HSE06@PBE predicts that beta-Ga2O3 (C2/m) has a theoretical bandgap of 4.01 eV. In experiments on it, the band gap is 4.9 eV (monoclinic).
DFT (PBEsol) predicts that Hf1 O4 Ti1 (Pmn2$_1$) (-1.5% axial strain in the [010] direction) has an energy difference ΔE with respect to the unstrained lattice of 0.901 meV atom⁻¹ and a uniaxial stress σ (positive in tension) of -0.961 GPa.